Calculated properties

compound  symmetry  system  theory  remark  result  measured
InGaP2  R3m  on the lattice of InGaAs2  GGA-PBEsol  -  calculated VBM–CBM gap 0.15 eV  unstrained InGaP2 (phase not stated): band gap = 1.8 eV
AgAuTi₄  P4/mmm, #123  -  HSE06  -  frequency of the lowest Γ-point optical mode (negative values denote imaginary frequencies) 74.38 1/cm  -
Bi₄Te₄SeS  P2/m, #10  -  r²SCAN+rVV10  -  hole eff. mass (directional harmonic avg.) 0.189 m_e  -
WHfV₂S₈  Pmm2, #25  same cell size and shape as V₂TiWS₈  r²SCAN+D3(BJ)  -  calculated VBM–CBM gap 0.00 eV  -
SrLi₂I₄  C2/m, #12  -  LC-ωPBE  -  bulk modulus B 11 GPa  -
Nb₂HfSi₂C₅  P3m1, #156  -  SevenNet-0 (machine-learned potential)  -  frequency of the lowest Γ-point optical mode (negative values denote imaginary frequencies) 41.35 1/cm  -
W₂GaCuO₆  R3, #146  +1.6% equibiaxial strain in (0001), other strain components zero  HISS  -  DOS within ~0.2 eV of EF 0.380 states/eV per atom; strain energy Es 7.372 meV/atom; mean in-plane stress σ∥ (positive = tensile) 6.745 GPa  -
CdCa₂P₂  P3m1, #156  -  GGA-PBEsol  without LO-TO splitting  ω_max(Γ) 317 1/cm  -
Zn₂MgSe₃  P3m1, #156  -  r²SCAN  -  calculated min. direct gap 2.114 eV  -
In₃AlZn₂Zr₂  Fmmm, #69  -  r²SCAN  -  DOS within ~0.4 eV of EF 0.253 states/eV per atom; max. Γ phonon freq. (computed cell) 283.2 1/cm; mixing energy relative to ZrZnAl₂ and ZrZnIn₂ in the P4/mmm structure 23.37 meV/atom  -
CaInGe  C2/m  -  r²SCAN  -  V/N 24.5 A^3/atom  -
ZnBeGe₂N₄  I-4, #82  -  r²SCAN  -  E_form -0.51 eV per atom  -